antiparallel bilayer of MoS2 in AbA AcA stacking, anion positions in capital letters, lowest atomic plane first
functional: optB86b-vdW
remark: not checked against measurements; sensitive to the choice of valence shells
E − E(AbA BaB): 66.77 meV per unit cell
van der Waals gap (distance between facing atomic planes): 3.607 angstrom

bilayer of H-MoSTe (S-Mo-Te from the bottom) on MoSe2 midway between AbA BaB and AbA CbC stacking, registry given bottom first, anions in caps, strained to a shared lattice constant a
functional: HSE06-D3(BJ) on r2SCAN+rVV10 geometries
remark: not checked against measurements; sensitive to the layer spacing, which this method didn't relax
E − E(AbA BaB): 26.45 meV per unit cell